[r²SCAN] Sr₂CaAmO₆ (P2₁/c, #14): average Bader volume of Sr = 17.0 Å³, average Bader volume of Ca = 11.4 Å³, average Bader volume of Am = 13.4 Å³, average Bader volume of O = 15.1 Å³
[r2SCAN+U] CuO (C2/m, #12): average Bader volume of Cu = 9.2 Å³, average Bader volume of O = 10.4 Å³
[r2SCAN+rVV10] La₃MgN (Cmmm, #65): average Bader volume of La = 29.4 Å³, average Bader volume of Mg = 34.5 Å³, average Bader volume of N = 15.1 Å³
[r2SCAN+U] AgNi₂O₄ (R3̄m, #166): average Bader volume of Ag = 17.0 Å³, average Bader volume of Ni = 7.8 Å³, average Bader volume of O = 10.7 Å³
[r²SCAN] Sc₃Sn₂ (P4/mbm, #127): average Bader volume of Sc = 15.1 Å³, average Bader volume of Sn = 37.0 Å³
[r²SCAN] Pd₈Al₂Se (P4/mmm, #123): average Bader volume of Pd = 17.0 Å³, average Bader volume of Al = 7.3 Å³, average Bader volume of Se = 16.8 Å³
[r²SCAN] AgSbOSe (P4/nmm): average Bader volume of Ag = 17.7 Å³, average Bader volume of Sb = 17.8 Å³, average Bader volume of O = 12.1 Å³, average Bader volume of Se = 24.9 Å³
[r2SCAN+U] LiNpF₆ (C2/m, #12): average Bader volume of Li = 3.0 Å³, average Bader volume of Np = 15.3 Å³, average Bader volume of F = 16.4 Å³
[r²SCAN] Ti₆Pd₅Pt (Immm, #71): average Bader volume of Ti = 10.6 Å³, average Bader volume of Pd = 19.8 Å³, average Bader volume of Pt = 22.5 Å³
[r²SCAN] SrSn2F11 (Cmmm): average Bader volume of Sr = 17.2 Å³, average Bader volume of Sn = 9.3 Å³, average Bader volume of F = 16.0 Å³
[r²SCAN] PdAu₃Zn₆ (P2₁/m, #11): average Bader volume of Pd = 16.9 Å³, average Bader volume of Au = 20.2 Å³, average Bader volume of Zn = 12.1 Å³
[r²SCAN] La₆N₃SeS₂ (C2/m, #12): average Bader volume of La = 21.5 Å³, average Bader volume of N = 17.7 Å³, average Bader volume of Se = 30.0 Å³, average Bader volume of S = 27.4 Å³
[r²SCAN] LaMgAl11O19 (P63mc): average Bader volume of La = 17.6 Å³, average Bader volume of Mg = 4.8 Å³, average Bader volume of Al = 3.2 Å³, average Bader volume of O = 12.7 Å³
[r²SCAN] BaCaPd2Ga2 (P-3m1): average Bader volume of Ba = 28.7 Å³, average Bader volume of Ca = 13.2 Å³, average Bader volume of Pd = 28.2 Å³, average Bader volume of Ga = 22.2 Å³
[r2SCAN+rVV10] KScGeSe₃ (P2₁/m, #11): average Bader volume of K = 21.5 Å³, average Bader volume of Sc = 10.7 Å³, average Bader volume of Ge = 18.7 Å³, average Bader volume of Se = 35.4 Å³
[r2SCAN+rVV10] Rb2Hg3Sn2S8 (P21/c): average Bader volume of Rb = 28.0 Å³, average Bader volume of Hg = 25.8 Å³, average Bader volume of Sn = 18.3 Å³, average Bader volume of S = 32.4 Å³
[r²SCAN] Zr₆CoPt₂ (Amm2, #38): average Bader volume of Zr = 16.7 Å³, average Bader volume of Co = 20.7 Å³, average Bader volume of Pt = 28.1 Å³
[r2SCAN+rVV10] Cs₂VSe₃ (Cmcm, #63): average Bader volume of Cs = 38.4 Å³, average Bader volume of V = 10.9 Å³, average Bader volume of Se = 37.8 Å³
[r²SCAN] AgRu(SO₄)₂ (C2/m, #12): average Bader volume of Ag = 19.6 Å³, average Bader volume of Ru = 11.9 Å³, average Bader volume of S = 3.7 Å³, average Bader volume of O = 13.9 Å³
[r²SCAN] SnTa3S6 (P63/mcm): average Bader volume of Sn = 24.8 Å³, average Bader volume of Ta = 13.1 Å³, average Bader volume of S = 24.3 Å³
[r²SCAN] NiPd₄Ag₂ (Cmmm, #65): average Bader volume of Ni = 10.5 Å³, average Bader volume of Pd = 15.5 Å³, average Bader volume of Ag = 17.1 Å³
[r²SCAN] Sr₅Ge₂Bi (I4/mcm, #140): average Bader volume of Sr = 23.5 Å³, average Bader volume of Ge = 43.2 Å³, average Bader volume of Bi = 62.9 Å³
[r2SCAN+U+rVV10] HfVI₆ (P3̄1m, #162): average Bader volume of Hf = 13.9 Å³, average Bader volume of V = 12.8 Å³, average Bader volume of I = 45.6 Å³
[r²SCAN] MgAu₅In₂ (I4/mmm, #139): average Bader volume of Mg = 5.8 Å³, average Bader volume of Au = 21.9 Å³, average Bader volume of In = 16.9 Å³
[r²SCAN] Sr₃Mg₂Ga₄ (C2/m, #12): average Bader volume of Sr = 21.6 Å³, average Bader volume of Mg = 10.9 Å³, average Bader volume of Ga = 39.2 Å³
[r2SCAN+rVV10] La₂Ni₂I (P6̄m2, #187): average Bader volume of La = 24.7 Å³, average Bader volume of Ni = 18.5 Å³, average Bader volume of I = 41.4 Å³
[r²SCAN] Pb₂RhF₇ (P2₁/c, #14): average Bader volume of Pb = 20.4 Å³, average Bader volume of Rh = 11.9 Å³, average Bader volume of F = 13.3 Å³
[r²SCAN] Sc₆SbS₄ (Cmcm, #63): average Bader volume of Sc = 12.4 Å³, average Bader volume of Sb = 39.0 Å³, average Bader volume of S = 24.9 Å³
[r²SCAN] Ba2Sn8Bi (P-1): average Bader volume of Ba = 28.3 Å³, average Bader volume of Sn = 32.0 Å³, average Bader volume of Bi = 34.4 Å³
[r²SCAN] Y₃FeIn₃Ge₂ (P6̄2m, #189): average Bader volume of Y = 16.8 Å³, average Bader volume of Fe = 18.3 Å³, average Bader volume of In = 23.9 Å³, average Bader volume of Ge = 28.6 Å³
[r2SCAN+rVV10] Rb₂AuF (Pnma, #62): average Bader volume of Rb = 27.3 Å³, average Bader volume of Au = 49.2 Å³, average Bader volume of F = 18.3 Å³
[r²SCAN] Hf₂GeSb (R3m, #160): average Bader volume of Hf = 15.6 Å³, average Bader volume of Ge = 25.6 Å³, average Bader volume of Sb = 31.4 Å³